Simulation summary

Formula & Case & Functional & Energy relative to the unstrained cell [meV/atom] & Mean in-plane stress, positive in tension [GPa] \\
\hline
wurtzite BeTe & (11-20) biaxial strain, ε = +1.5% & WC & 3.825 & 1.976 \\